Calculations on CH2C(CH2)NH2 on Si-terminated NiSi2(111) with rev-vdW-DF2 yield a minimum bond length from adsorbed-species carbon to surface silicon of 2.03 Å, an intramolecular C–C bond length of the adsorbed species of 1.46 Å and an intra-adsorbate C–N bond length of 1.34 Å.

Calculations on CH3CH on a ScSi(010) surface terminated by both Sc and Si atoms (indexed with c < a < b) with rev-vdW-DF2 yield a minimum bond length from adsorbed-species carbon to surface silicon of 1.95 Å, a minimum bond length from adsorbed-species carbon to surface scandium of 2.42 Å, a longest C-H bond length in the adsorbate of 1.12 Å and an intramolecular C–C bond length of the adsorbed species of 1.53 Å.

Calculations on the Si-terminated C49-TiSi2(021) slab (cell edges a < c < b) with adsorbed CH2NH2 with rev-vdW-DF2 yield a minimum bond length from adsorbed-species carbon to surface silicon of 1.92 Å, a minimum bond length from adsorbed-species nitrogen to surface titanium of 2.27 Å, an intra-adsorbate C–H bond length of 1.10 Å, an intra-adsorbate C–N bond length of 1.48 Å and an intra-adsorbate N–H bond length of 1.03 Å.

Calculations on CH3CH2C adsorbed on Si-terminated tetragonal MoSi2(112) with rev-vdW-DF2 yield a minimum bond length from adsorbed-species carbon to surface silicon of 1.83 Å, a minimum bond length from adsorbed-species carbon to surface molybdenum of 2.32 Å, a r_max(C–C), adsorbate-internal bonds of 1.53 Å and a longest C-H bond length in the adsorbate of 1.11 Å.

With rev-vdW-DF2, we obtain for CH3CC adsorbed on the Ni/Si termination of NiSi(111) a minimum bond length from adsorbed-species carbon to surface silicon of 1.87 Å, a minimum bond length from adsorbed-species carbon to surface nickel of 2.08 Å, a r_max(C–C), adsorbate-internal bonds of 1.50 Å and an intra-adsorbate C–H bond length of 1.10 Å.

Calculations on CH3CC adsorbed on Si-terminated CoSi2(111) with rev-vdW-DF2 yield a minimum bond length from adsorbed-species carbon to surface silicon of 1.79 Å, a minimum bond length from adsorbed-species carbon to surface cobalt of 1.94 Å, a r_max(C–C), adsorbate-internal bonds of 1.51 Å and an intra-adsorbate C–H bond length of 1.10 Å.

With r2SCAN+rVV10, we obtain for benzotriazole adsorbed on bare Si(100), with buckled dimers (p(2×2)) (coverage 0.85 per nm², intact) a min. d(C–Si), adsorbate C to surface Si of 1.97 Å, a min. d(N–Si), adsorbate N to surface Si of 1.90 Å, a largest change in carbon-carbon bond length on adsorption of 0.192 Å, a largest change in nitrogen-nitrogen bond length on adsorption of 0.036 Å and a largest change in d(C–H) from the free to the adsorbed molecule of 0.017 Å.

Calculations on CHC(ads) on (Co,Si)-terminated CoSi(100) (Si precoverage = 12.8 atoms/nm²) (1.17 nm² cell) with rev-vdW-DF2 yield a minimum bond length from adsorbed-species carbon to surface silicon of 1.86 Å, a minimum bond length from adsorbed-species carbon to surface cobalt of 2.14 Å, an intramolecular C–C bond length of the adsorbed species of 1.51 Å and an intra-adsorbate C–H bond length of 1.10 Å.

With rev-vdW-DF2, we obtain for CCCC adsorbed on Si-terminated IrSi(011) (axes b < a < c) a minimum bond length from adsorbed-species carbon to surface silicon of 1.83 Å, a minimum bond length from adsorbed-species carbon to surface iridium of 2.37 Å and a r_max(C–C), adsorbate-internal bonds of 1.34 Å.

With rev-vdW-DF2, we obtain for CH3C(CH2)N on Si-terminated Mo3Si(110) a minimum bond length from adsorbed-species carbon to surface silicon of 1.94 Å, a minimum bond length from adsorbed-species carbon to surface molybdenum of 2.27 Å, a minimum bond length from adsorbed-species nitrogen to surface silicon of 1.79 Å, a minimum bond length from adsorbed-species nitrogen to surface molybdenum of 2.16 Å, a longest C-H bond length in the adsorbate of 1.11 Å and a r_max(C–C), adsorbate-internal bonds of 1.52 Å.

With rev-vdW-DF2, we obtain for CH2NH2 adsorbed on Si-terminated PtSi(011) (axes b < a < c) a minimum bond length from adsorbed-species carbon to surface silicon of 1.96 Å, a minimum bond length from adsorbed-species nitrogen to surface silicon of 2.07 Å, an intra-adsorbate C–H bond length of 1.10 Å, an intra-adsorbate C–N bond length of 1.52 Å and an intra-adsorbate N–H bond length of 1.03 Å.

With rev-vdW-DF2, we obtain for C2H2 adsorbed on Ir(111) already carrying 16.5 Si adatoms per square nanometre (1.03 nm² cell) (remark: the surface itself rearranges; the layer has a lower arrangement that the search missed; the layer is metastable) a minimum bond length from adsorbed-species carbon to surface silicon of 1.91 Å, an intra-adsorbate C–H bond length of 1.10 Å and an intramolecular C–C bond length of the adsorbed species of 1.52 Å.

With rev-vdW-DF2, we obtain for adsorbed CH2C(CH2)NCHC on the Ni-terminated (100) surface of δ-Ni2Si (axis convention b < a < c) (remark: the surface itself rearranges) a minimum bond length from adsorbed-species carbon to surface silicon of 1.88 Å, a minimum bond length from adsorbed-species carbon to surface nickel of 1.96 Å, a minimum bond length from adsorbed-species nitrogen to surface silicon of 1.89 Å, a r_max(C–C), adsorbate-internal bonds of 1.48 Å and a longest C-N bond length in the adsorbate of 1.44 Å.

Calculations on CCC adsorbed on Si-terminated tetragonal WSi2(112) with rev-vdW-DF2 (remark: the surface itself rearranges) yield a minimum bond length from adsorbed-species carbon to surface silicon of 1.78 Å, a minimum bond length from adsorbed-species carbon to surface tungsten of 2.33 Å and a r_max(C–C), adsorbate-internal bonds of 1.36 Å.

Calculations on CH3CH2CH2CH adsorbed on the Si-terminated TiSi(210) surface (b < c < a) with rev-vdW-DF2 yield a minimum bond length from adsorbed-species carbon to surface silicon of 1.89 Å, a minimum bond length from adsorbed-species carbon to surface titanium of 2.20 Å, a minimum bond length from adsorbed-species hydrogen to surface titanium of 2.00 Å, a r_max(C–C), adsorbate-internal bonds of 1.53 Å and an intra-adsorbate C–H bond length of 1.16 Å.

With rev-vdW-DF2, we obtain for CHNH2 adsorbed on Si-terminated ZrSi2(021) (axes c < a < b) a minimum bond length from adsorbed-species carbon to surface silicon of 1.82 Å, a minimum bond length from adsorbed-species carbon to surface zirconium of 2.42 Å, a minimum bond length from adsorbed-species nitrogen to surface zirconium of 2.42 Å, an intra-adsorbate C–H bond length of 1.09 Å, an intra-adsorbate C–N bond length of 1.40 Å and a longest N-H bond length in the adsorbate of 1.03 Å.

With rev-vdW-DF2, we obtain for CH2NH2 adsorbed on Si-terminated MnP-type RhSi(011) (axes b < a < c) a minimum bond length from adsorbed-species carbon to surface silicon of 1.93 Å, a minimum bond length from adsorbed-species nitrogen to surface rhodium of 2.29 Å, an intra-adsorbate C–H bond length of 1.10 Å, an intra-adsorbate C–N bond length of 1.49 Å and an intra-adsorbate N–H bond length of 1.02 Å.